Simulation summary

Task: estimate the r²SCAN result for Ga2SbP (space group P-4m2).
Answer: bulk modulus B_0 67 GPa

Q: What does r²SCAN give for CeFe6Ga6 (space group Immm)?
A: The bulk modulus B_0 is 109 GPa.